Mo2SSe3, atomically thin sheet, biaxial strain ε∥ = +0.75% by GGA-PBEsol => calculated Eg 1.5 eV
AlBNAs (P-6m2), in the unit cell of AlBNP by PBE0 => calculated Eg 1.5 eV
CsCl-type MgPd (Pm-3m), +3% uniaxial strain along [001], other dimensions held by AM05 => calculated Eg 0.0 eV
Zn2ZrTiO6 (C2/m) by r2SCAN meta-GGA => calculated Eg 2.6 eV
rutile HfO2 (P4_2/mnm) by LAK => calculated Eg 4.7 eV; vs experiment: HfO2 (phase not stated): band gap 6.0 eV (gate oxide)
Hf2ZrSSe5 (P3m1), -1.6% biaxial strain parallel to (0001) by HSE06 hybrid DFT (remark: doubtful: the step to a band edge, which was taken from another method's bands, may not hold here) => calculated Eg 0.6 eV
In2NAs (R3m), biaxially strained by +3% in the (11-20) plane, cell otherwise fixed by optB88-vdW => calculated Eg 0.0 eV
HfZr2SiO8 (P-42m), pressurized to 7.5 GPa by HSE06@PBE => calculated Eg 6.0 eV
Al2NP (P-4m2), Pm chemical order, 67% hetero-pairs by PBE0 => calculated Eg 0.7 eV
Cs2PbF6 (Fm-3m) by HSE06@PBE => calculated Eg 5.8 eV
Ag2YAuCl6 (Fm-3m) by WC (remark: doubtful: so small a gap may close between the k-points) => calculated Eg 0.1 eV
K3RbSeTe4 (Imm2) by DFT-LDA => calculated Eg 0.9 eV